DFT results

formula  space group  method  density [g/cm³]  energy above competing phases [meV/atom]  cohesive energy [eV/atom]
Na2Ag4PbBr4Cl4  No. 139  r2SCAN+rVV10  5.16  49  3.00
Cs3CuSiTe4  No. 14  r2SCAN  4.31  78  2.94